| Compound | Case | Functional | Mean distance from P to 4 C neighbours (for the defect's P) [Å] | Mean distance from B to 3 C neighbours (for the defect's B) [Å] |
|---|---|---|---|---|
| β-CSi | substitutional phosphorus on the silicon site paired with substitutional boron on the silicon site (P_Si–B_Si), 3C structure, net charge 0, Cs-symmetric geometry | PBEsol at r2SCAN's lattice | 1.828 | 1.744 |